According to r2SCAN meta-GGA, a B interstitial defect (Bᵢ) in orthorhombic MoN (Pnma) (alternative low-energy site, B coordinated by 3 N, 1.65 Å from the nearest ideal N position) has a shortest B-N distance of 1.56 Å.